Computed values

| Crystal | Space group | Theory | net magnetization [Bohr magnetons per atom] |
|---|---|---|---|
| Ba2Rh2Al | Immm | r²SCAN | 0.00 |